DFT results

According to r2SCAN meta-GGA, trigonal MgLaAg2Zn2 (P-3m1) has a mean density of states in a window of roughly ±0.2 eV centred on EF of 0.643 states/eV per atom.

At the LAK level, cubic MgHfAu2 (Fm-3m) shows a mean density of states in a window of roughly ±0.2 eV centred on EF of 0.470 states/eV per atom and a Fermi-surface average of vF of 7.129 10⁵ m/s.

At the r2SCAN meta-GGA level, tetragonal Y4CS3 (I4/mmm) shows a mean density of states in a window of roughly ±0.2 eV centred on EF of 0.294 states/eV per atom.

According to r2SCAN meta-GGA, tetragonal LaNiSiN (P4/nmm) has a mean density of states in a window of roughly ±0.2 eV centred on EF of 0.457 states/eV per atom, a VRH shear modulus G of 72.53 GPa, a Young's modulus (Voigt–Reuss–Hill average) of 187.1 GPa, an elastic constant C11 of 217.5 GPa, an elastic constant C12 of 99.72 GPa and an elastic constant C13 of 107.7 GPa.

According to DFT (PBEsol), hexagonal CaNi2Ga (P63/mmc) has a mean density of states in a window of roughly ±0.2 eV centred on EF of 0.600 states/eV per atom, a VRH shear modulus G of 33.15 GPa, a Young's modulus (Voigt–Reuss–Hill average) of 86.16 GPa, an elastic constant C11 of 177.3 GPa, an elastic constant C12 of 82.68 GPa and an elastic constant C13 of 22.67 GPa.

According to HSE06 hybrid DFT, tetragonal LaTi2Zn (P4/mmm) (in the LaSc2Zn lattice) (remark: doubtful) has a mean density of states in a window of roughly ±0.2 eV centred on EF of 1.059 states/eV per atom.

According to OFR2, NbAl (P4/nmm) has a mean density of states in a window of roughly ±0.2 eV centred on EF of 0.752 states/eV per atom and a Fermi-surface average of vF of 3.833 10⁵ m/s.

According to WC, tetragonal Zr4NiSi (I422) has a mean density of states in a window of roughly ±0.2 eV centred on EF of 1.148 states/eV per atom.

At the SCAN level, tetragonal Sc3TiIr4 (P4/mmm) shows a mean density of states in a window of roughly ±0.2 eV centred on EF of 0.381 states/eV per atom.

At the HSE12s+SOC level, rhombohedral BaRhZn2 (R3m) (in the BaRhCu2 lattice) shows a mean density of states in a window of roughly ±0.2 eV centred on EF of 0.426 states/eV per atom and a Fermi-surface average of vF of 4.547 10⁵ m/s.

According to HSE06 hybrid DFT, monoclinic Si3Se4 (C2/m) has a mean density of states in a window of roughly ±0.2 eV centred on EF of 0.248 states/eV per atom.

At the DFT-LDA level, AgCuO2 (C2/m) shows a mean density of states in a window of roughly ±0.2 eV centred on EF of 0.340 states/eV per atom and a Fermi-surface average of vF of 2.253 10⁵ m/s.

According to HSE06 hybrid DFT, orthorhombic Ti5Mo (Cmmm) has a mean density of states in a window of roughly ±0.2 eV centred on EF of 0.687 states/eV per atom.

According to GAM, cubic PtPd6Ag (Fm-3m) (in the PtPd6Cu lattice) has a mean density of states in a window of roughly ±0.2 eV centred on EF of 1.637 states/eV per atom.

According to optB88-vdW, trigonal ordered CuS0.25Se0.25Te0.5 (P3m1) (+2% biaxial strain parallel to (10-10)) has a mean density of states in a window of roughly ±0.2 eV centred on EF of 0.745 states/eV per atom.

At the HSE06 hybrid DFT level, tetragonal CaPtGeH (P4/nmm) shows a mean density of states in a window of roughly ±0.2 eV centred on EF of 0.344 states/eV per atom.

According to mBEEF, hexagonal SrPt6B2 (P6/mmm) has a mean density of states in a window of roughly ±0.2 eV centred on EF of 0.269 states/eV per atom.

At the DFT (PBEsol) level, orthorhombic HfWSi (Ima2) shows a mean density of states in a window of roughly ±0.2 eV centred on EF of 0.512 states/eV per atom, a VRH shear modulus G of 113.7 GPa, a Young's modulus (Voigt–Reuss–Hill average) of 288.8 GPa, a direction-averaged ωp of 2.693 eV, an orientationally averaged ρλ figure of merit of 24.31 10⁻¹⁶ Ω m² and an isotropic Poisson ratio (VRH) of 0.270.

According to HSE06 hybrid DFT, monoclinic Ca2N2F (C2/c) has a mean density of states in a window of roughly ±0.2 eV centred on EF of 0.149 states/eV per atom.

At the r2SCAN meta-GGA level, V3N2 (R-3c) shows a mean density of states in a window of roughly ±0.2 eV centred on EF of 0.690 states/eV per atom.

According to GAM, cubic Ra2YMoO6 (Fm-3m) has a mean density of states in a window of roughly ±0.2 eV centred on EF of 0.457 states/eV per atom, a VRH shear modulus G of 72.10 GPa, a Young's modulus (Voigt–Reuss–Hill average) of 181.8 GPa, an elastic constant C11 of 228.0 GPa, an elastic constant C12 of 75.95 GPa and an elastic constant C44 of 69.61 GPa.

According to optB88-vdW, tetragonal Hf3Zn2In (P4/mmm) (-0.5% [001] uniaxial strain) has a mean density of states in a window of roughly ±0.2 eV centred on EF of 0.791 states/eV per atom.

At the AM05 level, orthorhombic Ti2Cr (Cmcm) (at 8 GPa) shows a mean density of states in a window of roughly ±0.2 eV centred on EF of 1.375 states/eV per atom.

At the PBEsol+SOC level, hexagonal SrLi2Al3 (P6/mmm) shows a mean density of states in a window of roughly ±0.2 eV centred on EF of 0.418 states/eV per atom.

At the SCAN level, tetragonal AgPdAu6 (I4/mmm) (remark: doubtful) shows a mean density of states in a window of roughly ±0.2 eV centred on EF of 0.327 states/eV per atom.

At the DFT (PBEsol) level, rock-salt TiC (-1.5% [001] uniaxial strain) shows a mean density of states in a window of roughly ±0.2 eV centred on EF of 0.147 states/eV per atom, a direction-averaged ωp of 3.616 eV, an intraband plasma energy for polarisation parallel to the basal plane of 3.623 eV, an intraband plasma frequency ωp (E ∥ c) of 3.601 eV, an orientationally averaged ρλ figure of merit of 23.38 10⁻¹⁶ Ω m² and an ab-plane ρ × λ of 23.09 10⁻¹⁶ Ω m².

According to DFT (PBEsol), RbBaAgVSe4 (I-4) has a mean density of states in a window of roughly ±0.2 eV centred on EF of 0.440 states/eV per atom, a spin polarization ratio near the Fermi energy of 99.91 %, an elastic constant C11 of 52.46 GPa, an elastic constant C12 of 26.52 GPa, an elastic constant C13 of 15.61 GPa and an elastic constant C33 of 45.76 GPa.

At the DFT (PBEsol) level, rhombohedral ordered In0.2Ga0.8P0.4Sb0.6 (R3m) shows a mean density of states in a window of roughly ±0.2 eV centred on EF of 0.034 states/eV per atom, a VRH shear modulus G of 32.84 GPa, a Young's modulus (Voigt–Reuss–Hill average) of 83.03 GPa, an elastic constant C11 of 106.5 GPa, an elastic constant C12 of 37.43 GPa and an elastic constant C13 of 29.93 GPa.

At the r2SCAN meta-GGA level, Ti3WC4 (R-3m) shows a mean density of states in a window of roughly ±0.2 eV centred on EF of 0.247 states/eV per atom.

According to DFT (PBEsol), cubic CaGa3 (Pm-3m) has a mean density of states in a window of roughly ±0.2 eV centred on EF of 0.383 states/eV per atom, a Fermi-surface average of vF of 9.838 10⁵ m/s, a VRH shear modulus G of 37.78 GPa, a Young's modulus (Voigt–Reuss–Hill average) of 91.06 GPa, an elastic constant C11 of 95.24 GPa and an elastic constant C12 of 29.55 GPa.

At the HISS level, tetragonal WRu3Al2 (P4/mmm) (+1% biaxial strain parallel to (100)) shows a mean density of states in a window of roughly ±0.2 eV centred on EF of 0.255 states/eV per atom and an average in-plane normal stress (+ tensile, − compressive) of 4.334 GPa.

According to DFT (PBEsol), orthorhombic Co3Al2Ge2 (Immm) (+1% equibiaxial strain in (100), other strain components zero) has a mean density of states in a window of roughly ±0.2 eV centred on EF of 0.474 states/eV per atom, a ΔE vs. the undeformed cell of 2.802 meV/atom and an average in-plane normal stress (+ tensile, − compressive) of 3.518 GPa.